Simulation summary

formula	case	functional	remark	mean ICOHP of the intact back bonds to P after the modification (surface In bonded to 1 H of the added atoms) [eV]
initially clean InP(110) after adsorption of 10.9 H atoms per nm²	simulation cell with a 1.47 nm² cross-section parallel to the surface	r2SCAN+rVV10	a rebuilt layer, which a real surface needn't reach; from a provisional projection	-4.14